nitrided Si(001)/SiO2 stack, Si atom (bonded to 1 O at 1.67 Å, 1 N at 1.71 Å and 2 Si at 2.34 Å; bonded to the added N; 1.2 Å into the Si from the interface) at a regular Si-Si bond with added NH (charge 0; 0.8 Å into the Si from the interface) in a stack by HSE06 ΔSCF (remark: atoms' shifts narrowly missed their lab check; one small model of the interface; the frozen core made Si's shifts 12% too large in test molecules) -> Si 2p core-level shift (CLS) referenced to the same atom in the defect-free cell 0.31 eV
Ni at the Σ7 (111) twist grain boundary in fcc Cu, substituting on the most compressed Cu site, one solute atom per 1.16 nm² by DFT (r2SCAN) (remark: this method missed its lab check) -> segregation energy relative to a substitutional site in bulk Cu (negative = favorable segregation) 0.02 eV
amorphous gallium-zinc oxide (5:1 Ga:Zn), O atom (bonded to 3 Ga at 1.83 to 1.97 Å), defect-free, quenched sample 7 by LAK on r²SCAN geometries (remark: such values missed their lab check; a learned potential made the glass) -> NQCC C_Q for ¹⁷O 4.94 MHz
Si3N4 (amorphous, 4.3 NH2 + 4.3 NH per nm²), N atom (in a molecule with no bond to the surface; bonded to 2 C and Si; accepting an H bond from N) of intact adsorbed SiMe3(NMe2), coverage 0.86 per nm² by r²SCAN+rVV10 (remark: one small patch, and a learned potential made the glass; the surface is metastable, as it has a lower form) -> d_N-C 1.46 Å, d_N-Si 1.75 Å, hydrogen-bond distance to the H of the donor N–H group 2.11 Å, vertical distance above the highest heavy atom of the adsorbate-free surface 1.5 Å
HfO2 in Pca21, Ti on Hf's site next to interstitial H, charge 0, spin 1/2, about C1 symmetry, nucleus: O with 1 Ti at 2.09 Å and 3 Hf at 2.11 to 2.21 Å, 2.09 Å from the atom with the most spin by PBEsol on HSE06 geometries (remark: the electron may be partly the host's own) -> isotropic ¹⁷O hyperfine constant A_iso 2.72 MHz, A_dip(¹⁷O) (A∥ = A_iso + 2A_dip) -1.76 MHz, CQ(¹⁷O) -1.30 MHz, Voronoi spin population of the atom 0.009 electrons
Al_Zn-doped MgZnO2 (Pmc21) at 6.25% site fraction, 1.3×10²¹ Al/cm³, ordered alloy, periodic array of neutral dopants, at the undoped r2SCAN lattice, no spin-orbit coupling by DFT (r2SCAN) (remark: not checked against measurements) -> EF relative to the CB edge (undoped host, equal number of excess electrons, jellium countercharge) 1.101 eV
bixbyite yttria, Cu substitutional on Y (Cu_Y), charge +1, spin 1/2, on the Y site with 6 O at a mean 2.28 Å, about C1 symmetry, nucleus: Cu with 4 O at 1.86 to 1.91 Å, part of the defect, 3.23 Å from the atom with the most spin by hybrid DFT (HSE06) -> Voronoi spin population of the atom -0.003 electrons, integrated d spin density inside the atomic PAW sphere -0.001 electrons
NH2O⁻-induced splitting of the Si–N bond of the water-solvated silicon nitride cluster SiF3-NHSiH3, 3 further explicit waters, etchant at 1 mol/L, associative path by DLPNO-CCSD(T)/CBS//B3LYP-D4 plus ωB97M-V/SMD solvation (remark: this method missed its lab check) -> G_rel(TS2) at 25 °C (Si–O bond making, isolated reactants = 0) -13.2 kJ/mol
amorphous gallium-zinc oxide (1:1 Ga:Zn), O atom (bonded to 1 Ga and 2 Zn; 3.78 Å from the defect) at interstitial H (charge +1; as a hydroxyl; nearest metals Zn at 2.2 Å, Zn at 2.5 Å, Ga at 2.7 Å, Zn at 2.7 Å and Ga at 2.8 Å) by LAK on r²SCAN geometries (remark: such values missed their lab check; a learned potential made the glass; includes a lasting rearrangement of the glass; the sign means little, as η is near 1) -> NQCC C_Q for ¹⁷O -4.58 MHz
zinc-blende gallium(III) arsenide, O substitutional on As adjacent to a Se substitutional on As (O_As–Se_As), charge +1, spin 1/2, about Cs symmetry, nucleus: As with 4 Ga at 2.45 to 2.46 Å, 6.22 Å from the atom with the most spin, mean of 2 alike by r²SCAN on HSE06 geometries (remark: this charge is never the stable one; the isotropic part lacks core polarization; in a test radical the isotropic part was over 25% off the all-electron value) -> ⁷⁵As isotropic hfcc 45.4 MHz, axial component T of the As-75 hyperfine tensor (A∥ = a_iso + 2T) 6.72 MHz
rhombohedral bismuth(III) selenide, N substitutional on Se (N_Se), on the 6c site with 3 Bi neighbours at a mean 2.85 Å, with the pure elements as reservoirs by hybrid DFT (HSE06) (remark: an unsure finite-size correction; not checked against measurements) -> energy of formation for net charge +5 with the electron chemical potential at the VBM 3.09 eV
MoO2(acac)2* → MoO(acac)2* + O* on Mo(110) with 11.4 Si/nm² preadsorbed, 1.75 nm² cell, acac: acetylacetonate by r²SCAN+rVV10//rev-vdW-DF2 (remark: the same calculation in rev-vdW-DF2 missed its lab check on clean surfaces' barriers; the surface itself rearranges; only an estimate, as no saddle converged; it binds differently on the clean surface) -> TS energy shift, covered minus clean surface, gas-referenced 3.77 eV
unfunctionalized NiAl(110), ordered monolayer of the amine C8H19N (R-NH2 → RNH2*, R = octyl), 3.46 molecules per nm², 2 per cell by optB88-vdW on rev-vdW-DF2 geometries (remark: this kind of calculation missed its lab check; such changes were mostly too negative; noisy by about 0.05 eV) -> work function shift ΔΦ on coating -2.51 eV
hexagonal La2O3(0001) dosed from the pristine state to 0.8 adsorbed HCl per nm², 1.20 nm² cell by r²SCAN+rVV10 -> average Bader charge on added Cl atoms coordinated to 2 La -0.79 e, average Cl–La distance for added Cl with 2 bonded La neighbours 3.008 Å
single In atom on free-standing monolayer 1H-MoS2 doped with O at both S sites of one column by HSE06+rVV10 on r²SCAN+rVV10 geometries (remark: the same calculation in r2SCAN+rVV10 missed its lab check) -> E_ads at the most favorable site, referenced to the isolated atom, positive for binding 1.94 eV, energy of the transition state for crossing the sheet, with the free atom as zero 3.94 eV, energy relative to an adatom on the pristine sheet at its deepest site -0.45 eV, energy of the penetration transition state referenced to the adatom on the pristine sheet 5.43 eV
Zn4SeS3 in P-43m, Pd interstitial (Pd_i), an ordered alloy by DD-RSH-CAM (remark: a lower state may be missing; this method missed its lab check) -> maximum stable charge state 2 e, lowest thermodynamically stable charge state 0.00 e
gallium vacancy near the interface of Al2SiO5 with the (0001) surface of GaN, 1.5 Å into the GaN from interface 2, the N face, (000-1), of GaN against Al2SiO5, at a site bonded to 4 N by DFT (r2SCAN) (remark: one site in one model; a metastable level in HSE06; the same calculation in HSE06 missed its lab check) -> energy of the 0/-1 transition level relative to the valence-band edge of GaN 0.93 eV
Fd-3m diamond containing 1.4×10²¹ cm⁻³ of substitutional B (0.781% of all C sites), periodic array of neutral dopants, at the undoped r2SCAN lattice, no spin-orbit coupling by HSE06 on r²SCAN geometries (remark: not checked against measurements) -> number of free holes per dopant atom 1, calculated host bandgap before doping 5.295 eV
clean (10-10)-oriented AlN surface, surface N atom (bonded to 3 Al, and to B of the adsorbate; level with the adsorbate-free surface's top heavy atom) beside reacted B2H6 (rearranged), coverage 1.08 per nm² by HSE06 ΔSCF on r²SCAN+rVV10 geometries (remark: its lab check passed, but had no case like this; other products may be lower) -> N 1s binding energy (referenced to the vacuum level of the adsorbate-free surface, calibrated to one measured line) 401.68 eV, N 1s core-level shift with respect to the substrate line 0.56 eV
GaN/SiO2 heterostructure formed on the polar surfaces of GaN, Ga atom (bonded to 3 N at 1.87 to 1.89 Å; 6.6 Å from the defect's centre; 1.0 Å into the GaN from the interface at the Ga face (0001) of GaN) at an O vacancy with added H (charge +3; 1.6 Å into the amorphous SiO2 from the interface at the Ga face (0001) of GaN) in a stack by hybrid DFT (HSE06) (remark: one small model of the interface; atoms move off their sites; the passivant doesn't stay bonded at the defect) -> ground-state IAO charge of Ga 0.97 e
alpha-Al2O3 in R-3c, interstitial Ni, neutral by hybrid DFT (HSE06) -> on-site force constant of Ni along the softest direction 6.7 eV/Å², on-site IFC of Ni (intermediate axis) 14.4 eV/Å², on-site force constant of Ni along the stiffest direction 28.6 eV/Å²
amorphous indium-gallium oxide (1:1 In:Ga), Ga atom (bonded to 4 O at 1.84 to 1.89 Å), defect-free, quenched sample 6 by LAK on r²SCAN geometries (remark: such values missed their lab check; a learned potential made the glass) -> ⁷¹Ga quadrupole coupling C_Q (eQV_zz/h) 17.5 MHz
gaseous iPr, name: isopropyl radical by binary-encounter-Bethe (BEB) theory on G0W0 levels//ωB97X-D3(BJ) (remark: not checked against measurements) -> total electron-impact ionization cross section at 50 eV 8.60 Å², total electron-impact ionization cross section at 70 eV 9.06 Å², total electron-impact ionization cross section at 100 eV 8.75 Å², total electron-impact ionization cross section at 200 eV 6.84 Å², total electron-impact ionization cross section at 500 eV 3.96 Å², total electron-impact ionization cross section at 1000 eV 2.39 Å²
otherwise pristine GaP(110) surface, reaction H* + H* → H2(g) (recombinative desorption) at two top atoms that face each other across a trough (Ga-H and P-H), 1.25 nm² cell by transition-state theory on RPBE//r²SCAN+rVV10 (remark: r2SCAN+rVV10 missed its lab check on barriers) -> log₁₀[k(400 °C)/s⁻¹] for the barrier-crossing step 8.4, log₁₀[k(550 °C)/s⁻¹] for the barrier-crossing step 9.3, log₁₀[k(700 °C)/s⁻¹] for the barrier-crossing step 9.9